Calculated properties

Calculations on Mn(Ti) in cubic MgTi₂O₄ (doped with 25% manganese) with PBEsol+DMFT yield a largest lasting moment of a d shell in the paramagnet of 4.800 μB and a largest instantaneous moment of a d shell of 4.820 μB.
Calculations on Zn substituting for Ge (site 2 of 2) in Co2GeSi (R3) (1 in 8) with PBEsol+DMFT yield a largest lasting moment of a d shell in the paramagnet of 0.221 μB and a largest instantaneous moment of a d shell of 1.344 μB.
With PBEsol+DMFT, we obtain for Ba1 Fe4 Se8 Sr1 (P4/m) (remark: not the ground state) a largest lasting moment of a d shell in the paramagnet of 2.314 μB and a largest instantaneous moment of a d shell of 2.666 μB.
Calculations on the (112̄0) face of Cr1 N1 Si1 Ti1 (R3m) (7.2 Å thick film) with PBEsol+DMFT yield a largest lasting moment of a d shell in the paramagnet of 3.744 μB and a largest instantaneous moment of a d shell of 3.933 μB.
With PBEsol+DMFT, we obtain for a (11-20) film of Pd1 Sb1 Sr1 (around 9 Å in thickness, indices relative to the ordered structure's axes, outermost Sb exchanged for P) a largest lasting moment of a d shell in the paramagnet of 0.037 μB, a largest instantaneous moment of a d shell of 0.639 μB and a mass enhancement of the quasiparticles of 1.014.
With PBEsol+DMFT, we obtain for BaCuNiP4 (I-4m2) a largest lasting moment of a d shell in the paramagnet of 0.041 μB, a largest instantaneous moment of a d shell of 0.957 μB and a mass enhancement of the quasiparticles of 1.093.
Calculations on Pt1 Rh1 Sc1 Y1 (P4mm) with PBEsol+DMFT yield a largest lasting moment of a d shell in the paramagnet of 0.092 μB, a largest instantaneous moment of a d shell of 1.191 μB and a mass enhancement of the quasiparticles of 1.040.
With PBEsol+DMFT, we obtain for CaCu2AsP (P3m1) a largest lasting moment of a d shell in the paramagnet of 0.012 μB, a largest instantaneous moment of a d shell of 0.406 μB and a mass enhancement of the quasiparticles of 1.002.
Calculations on Ru(Ca) in tetragonal CaWO₄ (doped with 25% ruthenium) with PBEsol+DMFT yield a largest lasting moment of a d shell in the paramagnet of 3.703 μB and a largest instantaneous moment of a d shell of 3.743 μB.
With PBEsol+DMFT, we obtain for Rh(Ir) in Al1 F6 Ir1 (R3̄) (1 in every 4 substituted) a largest lasting moment of a d shell in the paramagnet of 0.874 μB and a largest instantaneous moment of a d shell of 1.097 μB.
With PBEsol+DMFT, we obtain for a (100) film of N1 Ni1 Si1 Y1 (around 7 Å in thickness, indices relative to the ordered structure's axes, outermost Ni exchanged for Fe) a largest lasting moment of a d shell in the paramagnet of 1.531 μB, a largest instantaneous moment of a d shell of 2.078 μB and a mass enhancement of the quasiparticles of 3.284.
With PBEsol+DMFT, we obtain for Ti(Sc) (next to 3 In, 3 Sb and 2 Sc) in In3 Sb3 Sc10 (P6̄2m) (1 in every 20 substituted) a largest lasting moment of a d shell in the paramagnet of 0.618 μB and a largest instantaneous moment of a d shell of 1.759 μB.